r²SCAN predicts that the (001) surface of SrAu2SnS4 in I222 has an ionization energy of 6.3 eV.

r²SCAN predicts that the (310) surface of ZnZr8N4 in I4/m has a surface energy per unit area of 1.8 J/m².

r2SCAN+rVV10 predicts that LiScSb in P4/nmm, No. 129 has a G-modulus of 16 GPa and a Young's modulus of 42 GPa.

r²SCAN gives Nb$_5$Bi in C2/m, No. 12 a net magnetic moment μ of 0.0 μB/atom.

r2SCAN+rVV10 gives CTe$_2$ in I-42d, No. 122 (NM calculation) a ρ$_{calc}$ of 6.02 g/cm^3, a cohesive energy per atom of 3.30 eV atom⁻¹ and a DOS at the Fermi level of 0.063 per eV per atom.

r2SCAN+U gives LaVO3 in Pnma a ρ$_{calc}$ of 6.50 g/cm^3.

r2SCAN+rVV10 predicts that Pr$_4$RuHg in F-43m, No. 216 has an elongation of the crystal's equilibrium form of 1, a flatness of the minimum-surface-energy crystal shape of 1, a weighted surface energy of the Wulff shape of 1.14 J/m², a ΔE$_f$ (5 nm particle) of -0.080 eV atom⁻¹, a Wadell sphericity of the Wulff polyhedron of 0.98 and a contribution of {100} to the surface area of the equilibrium crystal shape (ECS) of 7.4 %.

r2SCAN+rVV10 gives RbSmS$_2$ in R-3m, No. 166 a bulk modulus K of 47 GPa.

r2SCAN+rVV10 gives Er$_2$ZnS$_4$ in Pnma, No. 62 a bulk modulus K of 76 GPa.

r2SCAN+rVV10 gives KInSe$_2$ in I4/mcm, No. 140 a bulk modulus K of 27 GPa.

r²SCAN gives a (112)-oriented surface of MnAl$_3$ in I4/mmm, No. 139 an E$_{vac}$ − E$_F$ of 4.2 eV.

r²SCAN predicts that Sc8As3Se4 in C2/m has a surface energy for the energetically favored orientation and termination of 0.49 J/m² and a work function Φ for the most stable facet and termination of 3.26 eV.

r²SCAN gives BiRu$_2$O$_7$ in I2$_1$2$_1$2$_1$, No. 24 a formation energy per atom of -1.0 eV atom⁻¹.

r²SCAN predicts that a neutral Se vacancy in Cu2InBSe4 in I-4 (Se-rich) has a defect formation enthalpy ΔH$_f$ of 2.2 eV.

r²SCAN predicts that a (120)-oriented surface of Nb$_3$SnH in Ama2, No. 40 has a surface energy per unit area of 1.9 J/m².

the study of a defect (r2SCAN, against HSE06's band edges) predicts that Fe on Ge's site in MgGeAs2 in I-42d has an E$_{form}$ (mid-gap Fermi level, growth conditions favoring the defect) of 1.24 eV.

RPBE gives the (001) surface of Ti3Ag2 in I4/mmm (slab: large) an E$_{ad}$ of H using RPBE of 0.40 eV, a RPBE adsorption energy of OH of 0.405 eV and a difference in adsorption energy (H minus OH) calculated with the RPBE functional of -0.01 eV.

r²SCAN predicts that an interstitial boron atom in Hf$_{12}$TiN$_7$ in R-3, No. 148 has a B binding energy (one added atom) of 1.78 eV, a change in cell volume induced by one extra boron atom of 6.3 Å3 and a total magnetic moment of the cell with one extra B atom relative to the pristine cell of 0.00 μ_B.

r²SCAN predicts that a (10-14)-oriented surface of WNiP$_2$ in P6$_3$/mmc, No. 194 has a H$_2$O adsorption energy (r2SCAN) of -0.74 eV, a NH$_3$ adsorption energy (r2SCAN) of -1.30 eV and a r²SCAN relative adsorption energy ΔΔE_ads(H$_2$O − NH$_3$) of 0.561 eV.

r²SCAN predicts that MoN$_2$ in P-6m2, No. 187 has a formation energy per atom of -0.4 eV atom⁻¹.

r²SCAN predicts that rutile (TiO$_2$) has a self-trapped electron level depth of 0.72 eV, an energy gain on self-trapping of an excess electron of 0.10 eV and an energy gain from electron self-localization on a metal or metalloid atom of 0.10 eV.

r2SCAN+rVV10 predicts that ZrIn$_3$ in I4/mmm, No. 139 has a V/N of 22 Å³/atom.

r2SCAN+rVV10 predicts that a (100)-oriented surface of chalcopyrite MgGeSb$_2$ has a surface energy per unit area of 0.6 J/m².

r2SCAN+rVV10 predicts that BaP$_8$ in P-1, No. 2 has a net magnetic moment μ of 0.0 μB/atom.

HSE06 predicts that double perovskite Ba$_2$InTaO$_6$ has a minimum direct CB1–CB2 splitting near the CBM (HSE06, up to 5 eV) of 0.00 eV.

HSE06 gives Bi16ZrO19(SO3)7 in P1 a formation energy per atom of -1.3 eV atom⁻¹.

r2SCAN+rVV10 gives Cu3 Tb1 Te3 in No. 148 (remark: 4f moments left out) a net magnetic moment μ of 0.0 μB/atom.

r2SCAN+rVV10 predicts that KV5Se8 in Cm has a formation energy per atom of -1.1 eV atom⁻¹.

r²SCAN gives a (111)-oriented surface of ScNbB$_3$ in Cmcm, No. 63 a surface energy per unit area of 2.9 J/m².

r²SCAN predicts that Li$_5$In$_4$ in P-3m1, No. 164 has a formation energy per atom of -0.4 eV atom⁻¹.

RPBE predicts that a (110)-oriented surface of Ti$_2$TaSn in Fm-3m, No. 225 has an E$_{ad}$ of O using RPBE of -2.764 eV.

HSE06, as a correction to r2SCAN+rVV10 predicts that a (001)-oriented surface of CuGa$_3$As$_2$Se$_2$ in P-4m2, No. 115 has an IP_HSE06 of 5.22 eV and an E$_{vac}$ − E$_{CBM}$ (HSE06, most stable face) of 4.06 eV.